Calculated properties

Q: What does r²SCAN give for the neutral Sc vacancy in CaScS2 in R-3m, no. 166 (supercell of 28 atoms)?
A: The D(E) averaged from about 0.4 eV below to about 0.4 eV above EF is 0.349 states/eV per atom.

Q: What does PBEsol give for Sr2PdCuAs4(010) in Amm2, no. 38 (11.0 Å thin film) (remark: doubtful)?
A: The D(E) averaged from about 0.2 eV below to about 0.2 eV above EF is 0.499 states/eV per atom.

Task: estimate the MGGAC result for a Lu atom occupying a La lattice site in LiLaSn2 in Cmcm, no. 63 (dopant: Lu, 25%) (remark: doubtful: the cells may differ in a second way, such as a distortion that only some of them made, so their differences needn't come from the stated change).
Answer: D(E) averaged from about 0.4 eV below to about 0.4 eV above EF 0.222 states/eV per atom

Q: What does HSE06 give for a Te atom occupying a Sb lattice site (next to 3 Al and 1 Ga) in Ga6AlAs5Sb2 in P1, no. 1 (1/6 substitution)?
A: The calculated largest energy gap near the Fermi level is 0.488 eV and the calculated occupied-unoccupied gap is 0.000 eV.

Task: estimate the HSE06 result for the (110) surface of Pt3Si in C2/m (9.1 Å film).
Answer: workfunction 5.43 eV

Task: estimate the HSE06 result for BeCdSSe(11-20) in P3m1, no. 156 (13.3 Å thin film).
Answer: mean nearest-neighbour (NN) spacing 2.254 angstrom, distance between the top and bottom atomic planes of the slab 12.46 angstrom and minimum atomic pair distance r_min 2.053 angstrom

Q: What does r²SCAN give for the (110) surface of YSc8 in I4/mmm (13.8 Å film)?
A: The mean nearest-neighbour (NN) spacing is 3.189 angstrom, the distance between the top and bottom atomic planes of the slab is 11.47 angstrom and the minimum atomic pair distance r_min is 3.136 angstrom.

Task: estimate the r²SCAN result for Sr2CuSi in R3m, no. 160.
Answer: unit-cell edge length a 4.214 angstrom and c 24.66 angstrom

Q: What does LDA+SOC give for Ti2NbZn3 in P4/mmm?
A: The D(E) averaged from about 0.2 eV below to about 0.2 eV above EF is 0.957 states/eV per atom.

Q: What does LDA give for Ni2Ge in P63/mmc?
A: The D(E) averaged from about 0.4 eV below to about 0.4 eV above EF is 0.566 states/eV per atom.

Q: What does LDA give for the (10-10) surface of Ti3Co2Ga3 in P-62m (5.7 Å film)?
A: The workfunction is 4.32 eV.

Task: estimate the HSE06 result for AlB7Sb8 in Imm2, no. 44.
Answer: formation energy per atom 0.45 eV/atom

Q: What does PBEsol give for LaYAgZn(110) in F-43m, no. 216 (7.7 Å thin film)?
A: The calculated energy band gap is 0.00 eV.

Q: What does SG4 give for CdNb2O6 in Amm2, no. 38?
A: The G_VRH is 11.16 GPa, the Hill-averaged Young's modulus is 31.33 GPa, the highest Γ-point phonon frequency of the simulation cell is 979.4 cm^-1, the Poisson's ratio νH in the Hill approximation is 0.403, the polycrystalline longitudinal sound velocity is 4.306 km/s and the transverse elastic wave velocity in the polycrystal is 1.733 km/s.

Task: estimate the PBEsol result for AgCu4Al3(11-20) in P3m1, no. 156 (6.8 Å thin film).
Answer: D(E) averaged from about 0.2 eV below to about 0.2 eV above EF 0.364 states/eV per atom

Q: What does HSE06 give for the (11-20) surface of CaSnTeO6 in P312 (7.9 Å film)?
A: The calculated energy band gap is 3.15 eV.